DFT results

## TiTaAl4 [Cmcm], neutral H interstitial, 36-atom cell
hybrid DFT (HSE06) results
average DOS within approximately ±0.4 eV of the Fermi level: 0.343 states/eV per atom